Computed values

Formula  Symmetry  Method  Volume per atom [Å³ per atom]
Rb3Ba2BiI4  P63/mmc  r²SCAN  50